Simulation summary

r²SCAN+U gives MnSb2O6 (space group P-31m) a bulk modulus of 130 GPa.
HSE06 predicts that Cu4Te3S (space group Pmn21) has a theoretical band gap of 0.00 eV.
LDA gives A15 IrMo3 a formation energy of -0.11 eV/atom.
r²SCAN gives CCo2GeHo2 (space group Immm) a formation energy of -0.50 eV/atom.